crystal  space group  system  method  remark  substitutional energy [eV]
sodium nickel gallium fluoride (Na2NiGaF7)  Imma, No. 74  Pb replacing Na (Pb_Na) (site 1 of 2), 1 in 8  PBEsol  not the ground state  2.95